Crystal, Space group, Case, Method, Remark, Result
silver(I) tricyanomethanide (AgC4N3), "Ima2, No. 46", "B_N defect (site 2 of 2), 5.56% B", r²SCAN+D3(BJ), doubtful, unit cell dimension b 10.35 Å; relative change in volume per atom 2.193 %
GaMg3, -, "(111) slab, about 12 Å thick, with Y for the outermost Ga", HSE06, -, calculated bandgap energy 0.00 eV
Pd4CoFe, "P4/mmm, No. 123", -, PBEsol, -, formation energy -0.04 eV atom⁻¹
AlAg2Co3, "C2/m, No. 12", "(100) facet, 4.1 Å film", PBEsol, -, total magnetic moment per atom 0.81 μ_B/atom
Mg2HgZnS4, P3m1, "In substituting for Hg, 1 in 4", r2SCAN, -, a-axis length 4.005 Å; c-axis lattice parameter 13.20 Å; mean dopant–neighbour distance over the 4 closest atoms 2.516 Å; relative change in volume per atom 1.106 %
AuAg5, P4/mmm, "(101) surface, 11.2 Å film", HSE06, doubtful, density of states within about 0.2 eV of the Fermi energy 0.257 states/eV per atom
In3AsSSe2, "Pmn21, No. 31", "(100) facet, 8.2 Å film", r2SCAN, -, CBM depth below vacuum 4.34 eV
ordered ZrTe0.25S0.25Se1.5, "Pm, No. 6", -, PET-OMAD-S+D3(BJ) (machine-learned potential), -, formation energy -1.30 eV atom⁻¹
cadmium(II) sulfide (CdS), "P42/mnm, No. 136", "(110) facet, 17.5 Å film", LDA, doubtful: it includes the strain energy of another functional's geometry, E_surf 1.20 J m⁻²
GaAl5P5As, P3m1, "Ge substituting for Al (site 4 of 5), 1 in 20", r2SCAN, -, a-axis length 3.901 Å; c-axis lattice parameter 19.05 Å; mean dopant–neighbour distance over the 4 closest atoms 2.412 Å; relative change in volume per atom 0.134 %
ZnCsBr3, "C2/m, No. 12", "(110) facet, 7.7 Å film", TPSS, -, calculated minimum vertical band gap 4.290 eV
CuNiCo5, "R3m, No. 160", -, EAM (force field), -, mean atomic volume 11.2 Å³/atom
Hf3Zn2In, -, "(101) film, about 12 Å thick ({301} on the underlying tetragonal axes), with Cu for the outermost Zn", HSEsol, -, work function φ 4.06 eV
Pd2ThGe2, "I4/mmm, No. 139", "(100) facet, 8.5 Å film", r2SCAN, -, mean nearest-neighbour distance 2.614 Å; height difference between the highest and lowest nuclei in the film 6.938 Å; minimum distance between any two atoms 2.466 Å
Au4Y2Mg3, "P-3m1, No. 164", "(10-10) facet, 4.1 Å film", r²SCAN+D3(BJ), -, density of states within about 0.2 eV of the Fermi energy 0.533 states/eV per atom
Ba3AlO, Pm-3m, -, PBEsol, -, density of states within about 0.4 eV of the Fermi energy 0.815 states/eV per atom; polycrystalline shear modulus in the Voigt-Reuss-Hill approximation 18.05 GPa; aggregate Young's modulus Y (VRH) 46.51 GPa; C11 59.62 GPa; C12 25.16 GPa; C44 18.62 GPa
Hf2Ti2BiSb, I4mm, "(100) surface, 7.9 Å film", HSE06, -, calculated bandgap energy 0.00 eV
Ga2MgTe4, "R-3m, No. 166", -, r2SCAN, doubtful: it includes the strain energy of another functional's geometry, formation energy -0.56 eV atom⁻¹
VTa4NbC6, P-3m1, "neutral V-on-Ta antisite (site 1 of 2), 48-atom cell", rev-vdW-DF2, -, density of states within about 0.4 eV of the Fermi energy 0.363 states/eV per atom
Sn3Ge2Se10, P-3m1, "Ga substituting for Sn (site 2 of 2), 1 in 9", HSE06, -, density of states within about 0.4 eV of the Fermi energy 0.262 states/eV per atom
PtNi3Rh4Ge4, "P-43m, No. 215", -, PBEsol, -, mean atomic volume 14.6 Å³/atom
ordered Ta0.75Nb0.25Mo, "P4/mmm, No. 123", "Zr_Ta defect (site 3 of 3), 1 in 12", GAM, doubtful: it includes the strain energy of another functional's geometry, substitution energy 0.82 eV
Sb5Se5S2, C2/m, -, HSE06, -, density of states within about 0.4 eV of the Fermi energy 0.267 states/eV per atom
In3Sc2YN6, "Cm, No. 8", "neutral V_Sc defect (site 1 of 2), 24-atom cell", TPSS, -, calculated maximum gap around the Fermi energy 0.525 eV; calculated gap between the highest occupied and lowest unoccupied levels 0.000 eV